compound, theory, remark, thermochemical onset at 0 K [eV]
gas-phase dissociative ionization e⁻ + SiMe(NH2) → Si(NH2)⁺ + CH3 + 2 e⁻, CCSD(T)//ωB97X-D3(BJ), not checked against measurements, 9.92
the gas-phase ion-pair formation e⁻ + BF2(NH2) → BF(NH2)⁺ + F⁻ + e⁻, r2SCAN-D4//ωB97X-D3(BJ), not checked against measurements, 11.18